Computed values

compound	system	functional	remark	result
few-layer MoS2 (N = 3, stacking order AbA BcB AbA)	sites labeled bottom to top, uppercase for anions and lowercase for cations	HSE06 on r2SCAN+rVV10 geometries	not checked against measurements	difference in mean electrostatic potential at the atomic sites (layer 2 minus layer 1, counted from the bottom) -42.6 mV; difference in mean electrostatic potential at the atomic sites (layer 3 minus layer 2, counted from the bottom) 42.6 mV
5-layer stack of BN in Ab Bc Cb Bc Cb stacking	sites labeled bottom to top, uppercase for anions and lowercase for cations	r2SCAN+rVV10	not checked against measurements	difference in mean electrostatic potential at the atomic sites (layer 2 minus layer 1, counted from the bottom) 142.5 mV; transferred electron density Δn from layer 1 (lower) to layer 2 (upper) -3.29 ×10¹² cm⁻²; difference in mean electrostatic potential at the atomic sites (layer 3 minus layer 2, counted from the bottom) 5.7 mV; transferred electron density Δn from layer 2 (lower) to layer 3 (upper) -0.02 ×10¹² cm⁻²; difference in mean electrostatic potential at the atomic sites (layer 4 minus layer 3, counted from the bottom) -1.9 mV; transferred electron density Δn from layer 3 (lower) to layer 4 (upper) 0.00 ×10¹² cm⁻²
WSe2 (6 layers, stacked AbA BcB CaC AbA BcB CaC)	sites labeled bottom to top, uppercase for anions and lowercase for cations	rev-vdW-DF2	not checked against measurements	difference in mean electrostatic potential at the atomic sites (layer 2 minus layer 1, counted from the bottom) -42.8 mV; difference in mean electrostatic potential at the atomic sites (layer 3 minus layer 2, counted from the bottom) -53.4 mV; difference in mean electrostatic potential at the atomic sites (layer 4 minus layer 3, counted from the bottom) -53.3 mV; difference in mean electrostatic potential at the atomic sites (layer 5 minus layer 4, counted from the bottom) -53.5 mV; difference in mean electrostatic potential at the atomic sites (layer 6 minus layer 5, counted from the bottom) -62.1 mV
5-layer stack of WS2 in AbA BaB CbC BaB AbA stacking	sites labeled bottom to top, uppercase for anions and lowercase for cations	r2SCAN+rVV10	not checked against measurements	difference in mean electrostatic potential at the atomic sites (layer 2 minus layer 1, counted from the bottom) 7.5 mV; transferred electron density Δn from layer 1 (lower) to layer 2 (upper) -0.05 ×10¹² cm⁻²; difference in mean electrostatic potential at the atomic sites (layer 3 minus layer 2, counted from the bottom) 55.5 mV; transferred electron density Δn from layer 2 (lower) to layer 3 (upper) -1.73 ×10¹² cm⁻²; difference in mean electrostatic potential at the atomic sites (layer 4 minus layer 3, counted from the bottom) -55.5 mV; transferred electron density Δn from layer 3 (lower) to layer 4 (upper) 1.73 ×10¹² cm⁻²
a 5-layer stack of MoSe2 in AbA CaC AbA CaC AbA stacking	sites lettered from the bottom, anions in capitals	DFT-LDA	not checked against measurements	difference in mean electrostatic potential at the atomic sites (layer 2 minus layer 1, counted from the bottom) 78.2 mV; difference in mean electrostatic potential at the atomic sites (layer 3 minus layer 2, counted from the bottom) -61.8 mV; difference in mean electrostatic potential at the atomic sites (layer 4 minus layer 3, counted from the bottom) 61.8 mV; difference in mean electrostatic potential at the atomic sites (layer 5 minus layer 4, counted from the bottom) -78.2 mV
3-layer stack of MoSi2N4 in AbBcBbA BaAcAaB AbBcBbA stacking	sites labeled bottom to top, uppercase for anions and lowercase for cations	r2SCAN+rVV10	not checked against measurements	difference in mean electrostatic potential at the atomic sites (layer 2 minus layer 1, counted from the bottom) 6.3 mV; transferred electron density Δn from layer 1 (lower) to layer 2 (upper) 0.00 ×10¹² cm⁻²; difference in mean electrostatic potential at the atomic sites (layer 3 minus layer 2, counted from the bottom) -6.3 mV; transferred electron density Δn from layer 2 (lower) to layer 3 (upper) 0.00 ×10¹² cm⁻²
a 5-layer stack of GaS in AbbA BccB CaaC AbbA BccB stacking	sites lettered from the bottom, anions in capitals	r2SCAN+rVV10	not checked against measurements	difference in mean electrostatic potential at the atomic sites (layer 2 minus layer 1, counted from the bottom) -4.1 mV; transferred electron density Δn from layer 1 (lower) to layer 2 (upper) 0.48 ×10¹² cm⁻²; difference in mean electrostatic potential at the atomic sites (layer 3 minus layer 2, counted from the bottom) -10.2 mV; transferred electron density Δn from layer 2 (lower) to layer 3 (upper) 0.51 ×10¹² cm⁻²; difference in mean electrostatic potential at the atomic sites (layer 4 minus layer 3, counted from the bottom) -10.8 mV; transferred electron density Δn from layer 3 (lower) to layer 4 (upper) 0.51 ×10¹² cm⁻²
stack of α-In2Se3-type In2S3 (fourfold side up), α-In2Se3-type In2S3 (fourfold side down) and α-In2Se3-type In2S3 (fourfold side up) (bottom to top) in AcBbA BcCaB CbAaC stacking	sites labeled bottom to top, uppercase for anions and lowercase for cations	rev-vdW-DF2	not checked against measurements	difference in mean electrostatic potential at the atomic sites (layer 2 minus layer 1, counted from the bottom) 25.0 mV; difference in mean electrostatic potential at the atomic sites (layer 3 minus layer 2, counted from the bottom) 4.9 mV